Computed values

compound, symmetry, case, functional, remark, result
Al1 Ga1 N1 Sb1(010) surface, Cc, 3.7 Å slab, HSE06, -, electron affinity 3.37 eV
Mn1 O4 Pd1, P-1, "chromium dopant on a manganese site (Cr_Mn), sublattice concentration 1/6", PBEsol+DMFT, -, largest persistent d-electron local moment in the paramagnet 2.904 μ_B; largest instantaneous d-shell magnetic moment 3.112 μ_B
Ag7Al3, P-1, -, LDA, doubtful, electronic DOS in a window of about ±0.2 eV centered on the Fermi energy 0.237 states/eV per atom
Al2 Ta3(100) surface, P4/mbm, 10.4 Å slab, HISS+SOC, -, work function φ 4.27 eV
In7P2As4Sb, P1, "neutral As-on-P antisite (site 2 of 2), 42-atom cell, from the pure elements", r2SCAN+SOC, doubtful: it includes the strain energy of another functional's geometry, formation enthalpy -0.11 eV
Ge1 Sc7 Sn1 Te2, Cm, -, PET-OMat-S (machine-learned potential), -, incompressibility 69 GPa
S6 Sn2 Ti1, P-31m, "sheet, 1L", rev-vdW-DF2, -, ΔEf -0.68 eV/atom
Bi3 Pd2 Sr2, -, "(100) film, around 11 Å in thickness, indices relative to the ordered structure's axes, outermost Bi exchanged for As", HSE06, -, calculated electronic band gap 0.00 eV
Al1 Ca1 Pd1 Si2(100) surface, I-4m2, 6.1 Å slab, r2SCAN, doubtful, electronic DOS in a window of about ±0.2 eV centered on the Fermi energy 0.444 states/eV per atom
Mo1 N1, Cmcm, -, r2SCAN+D3(BJ)-ATM, -, electronic DOS in a window of about ±0.4 eV centered on the Fermi energy 0.374 states/eV per atom
Be1 Ge1 Sb2(110) surface, I-42d, 8.2 Å slab, r2SCAN+D3(BJ), -, electron affinity 4.70 eV
Mg1 S2 Zn1, P-4m2, "copper dopant on a magnesium site (Cu_Mg), sublattice concentration 1/8", r2SCAN, -, cell parameter a 3.871 Å; c-axis lattice parameter 5.550 Å; mean distance between the dopant and its 4 nearest neighbours 2.308 Å; relative variation of the volume per atom -1.442 %
Al1 Bi2 Ga1(11-20) surface, R3m, 11.2 Å slab, HISS, -, calculated minimum direct band gap 0.655 eV
Al7 Ca3 Cu2(100) surface, C2/m, 4.5 Å slab, HSE06, -, work function φ 3.68 eV
Ba2Au4ZnGa3, C222, "Si substituting for Ga (4-fold site), 1 in 9", r2SCAN+rVV10, -, substitution energy 0.17 eV
Mn4C, Pm-3m, "neutral Mn vacancy (14-fold site), 40-atom cell", HSE03, -, electronic DOS in a window of about ±0.4 eV centered on the Fermi energy 0.560 states/eV per atom; spin polarization ratio near the Fermi energy -55.65 %; total magnetization of the cell 115 μ_B; highest spin magnetic moment among all atomic sites 4.281 μ_B
Bi2Fe4SO8, Pm, far pair, PBEsol, not the ground state; doubtful, defect pairing energy (negative when pairing is favourable) -1.836 eV
Ca1 La1(110) surface, P4/nmm, 7.9 Å slab, r2SCAN, -, γ_surf 0.62 J/m²
Mg4Ga2N, I41/amd, -, r2SCAN, -, electronic DOS in a window of about ±0.4 eV centered on the Fermi energy 0.140 states/eV per atom
Ag1 Mg2 Y1, -, "(110) film, ~7 Å thick, outermost Mg replaced by Cd", HSE06, -, electronic DOS in a window of about ±0.2 eV centered on the Fermi energy 0.553 states/eV per atom
Ti2Ni-type Hf2Rh, -, "scandium dopant on a hafnium site (Sc_Hf) (6-fold site), sublattice concentration 1/16", r2SCAN+SOC, -, electronic DOS in a window of about ±0.4 eV centered on the Fermi energy 0.831 states/eV per atom
Al2 B1 Ir6(111) surface, Fm-3m, 4.5 Å slab, r2SCAN+rVV10, -, work function φ 5.53 eV
Ag4 Zn1, C2/m, "copper dopant on a silver site (Cu_Ag) (next to 8 Ag and 4 Zn), sublattice concentration 1/28", HSE06, -, substitution energy 0.17 eV
Fr2 Nb1 Rb1 Te4, I-42m, -, r2SCAN, -, CBM effective mass 0.85 m_e
monoclinic TiO, -, -, OFR2, -, calculated electronic band gap 0.00 eV
Ca5 Se4 Te1(001) surface, I4/m, 6.0 Å slab, PET-MAD-S 1.6 (machine-learned potential), -, γ_surf 0.40 J/m²
CaLu2O4, Cmcm, "Sb substituting for Ca, 1 in 4", r2SCAN, -, cell parameter a 3.263 Å; unit-cell parameter b 10.81 Å; c-axis lattice parameter 10.89 Å; mean distance between the dopant and its 6 nearest neighbours 2.620 Å; relative variation of the volume per atom 2.943 %
Al2 Ga4 P3 Sb3, P3m1, "zinc dopant on a gallium site (Zn_Ga) (site 4 of 4), sublattice concentration 1/12", r2SCAN+D3(BJ), doubtful, substitution energy 0.07 eV
S2 Se3 Te1 Zr3, -, "neutral selenium on the zirconium site (Se_Zr) (next to 1 S, 4 Se and 1 Te) in a sheet, supercell of 27 atoms", GFN1-xTB (tight binding), -, calculated widest band gap in the vicinity of the Fermi level 0.427 eV; calculated gap between the highest occupied and lowest unoccupied levels 0.427 eV
Co2 Cu1 Ta1, P4/mmm, "neutral tantalum on the cobalt site (Ta_Co), supercell of 32 atoms", r2SCAN+rVV10, -, electronic DOS in a window of about ±0.4 eV centered on the Fermi energy 0.468 states/eV per atom
Fe3 Ga2, -, "(10-11) film, ~8 Å thick, outermost Fe replaced by Cu", PBEsol, -, total magnetic moment per atom 0.88 μ_B/atom
Co3 Cs1 O6(010) surface, C2/m, 8.4 Å slab, HSE06, -, highest spin magnetic moment among all atomic sites 2.271 μ_B